In experiments on Al2O3 (amorphous), the electron affinity is 3 eV. At the HSEsol level, the (100) face of theta-Al2O3 (11.6-Å-thick slab) shows a conduction band minimum below the vacuum level of 2.30 eV.
According to PBE, a (11-20) thin film of CaKCO3F (ca. 8 Å thick, outermost oxygen exchanged for sulfur) has a conduction band minimum below the vacuum level of 1.95 eV.
In the lab, SrO (Fm-3m) shows an electron affinity of 1 eV. According to LAK, the (001) surface of rock-salt SrO (Fm-3m) (10.4 Å film) has a conduction band minimum below the vacuum level of 1.15 eV.
In experiments on BaTe (cubic, Fm-3m), the electron affinity is 1.43 eV (298 K). According to PBEsol, the (110) face of rock-salt BaTe (Fm-3m, #225) (7.4-Å-thick slab) has a conduction band minimum below the vacuum level of 2.75 eV.
According to LDA, a freestanding sheet of Ga2TeSe (P3m1, #156) (1 monolayer) (remark: doubtful) has a conduction band minimum below the vacuum level of 4.32 eV.
At the revPBE+D3(BJ) level, a (11-20) thin film of SnMgCTe (~8 Å thick, indexed on the ordered crystal's axes, outermost Te replaced by Se) shows a conduction band minimum below the vacuum level of 4.27 eV.
According to HSE06@PBE, the (100) face of orthorhombic ZnSiN2 (13.1-Å-thick slab) has a conduction band minimum below the vacuum level of 3.03 eV.
According to HSE06, a freestanding sheet of BiSb3Te6 (Pm, #6) (1 monolayer) has a conduction band minimum below the vacuum level of 4.13 eV.
According to PBE+D3, a freestanding sheet of Sb2S3 (at an in-plane biaxial strain of -0.5%) has a conduction band minimum below the vacuum level of 4.75 eV.
As measured, AlAs (F-43m) has an electron affinity of 3.5 eV (300 K). At the PBEsol level, the (11-20) surface of wurtzite AlAs (P63mc) (6.0 Å film) shows a conduction band minimum below the vacuum level of 4.54 eV.
According to r2SCAN+rVV10, a freestanding sheet of SnGeS2Se2 (Pm, #6) (3-layer) (remark: doubtful) has a conduction band minimum below the vacuum level of 5.51 eV.
At the WC level, the (11-20) face of Cd2SeTe (P3m1, #156) (9.1-Å-thick slab) shows a conduction band minimum below the vacuum level of 3.93 eV.
According to revPBE+D3(BJ), the (11-20) face of AgSrAs (P63/mmc, #194) (8.9-Å-thick slab) has a conduction band minimum below the vacuum level of 3.16 eV.
According to PBEsol, the (0001) face of rhombohedral Sb (R-3m, #166) (3.7-Å-thick slab) has a conduction band minimum below the vacuum level of 4.21 eV.
As measured, Bi2Te3 (R-3m) has an electron affinity of 5.2 eV. At the PBE0@PBE level, a freestanding sheet of Bi2Te3 (R-3m, #166) (1 monolayer) shows a conduction band minimum below the vacuum level of 3.86 eV.
According to r²SCAN, the (100) face of Ga5P4As (Imm2, #44) (3.9-Å-thick slab) has a conduction band minimum below the vacuum level of 3.63 eV.
According to revPBE+D3(BJ), a freestanding sheet of Ge4H has a conduction band minimum below the vacuum level of 4.16 eV.
Measurements on HfO2 (phase not stated) find an electron affinity of 2.7 eV. According to r²SCAN, the (001) surface of monoclinic HfO2 (P21/c) (5.3 Å film) has a conduction band minimum below the vacuum level of 2.61 eV.
According to HSE06@PBE, the (001) face of scheelite-type ReNaO4 (11.5-Å-thick slab) has a conduction band minimum below the vacuum level of 4.05 eV.
According to PBEsol, a freestanding sheet of Sn3S2Se4 (Cm, #8) (1 monolayer) (remark: doubtful) has a conduction band minimum below the vacuum level of 5.19 eV.
According to PBEsol, the (010) face of PbSO3 (P21/m, #11) (8.0-Å-thick slab) has a conduction band minimum below the vacuum level of 3.49 eV.
Experiment gives SiO2 (amorphous) an electron affinity of 0.9 eV (300 K, approximate). At the PBE+D3 level, the (100) face of stishovite (SiO2) (8.5-Å-thick slab) shows a conduction band minimum below the vacuum level of 4.01 eV.
According to revPBE, the (100) surface of BaScO2I (Cmcm) (9.1 Å film) has a conduction band minimum below the vacuum level of 3.58 eV.
According to PBEsol, the (11-20) surface of MgZn4S4Se (R3m) (3.9 Å film) has a conduction band minimum below the vacuum level of 3.29 eV.